First-principles data

Ba substituting for Al at the 180° domain wall on (11-20) in wurtzite AlN, armchair-type inversion boundary, defect charge -1, wall area per defect 107 Å² by r²SCAN on r²SCAN+rVV10 geometries (remark: not checked against measurements; uncorrected for its images' field, which can attract the wall) -> magnitude of the energy change of the defect from one domain to the other 0.000 eV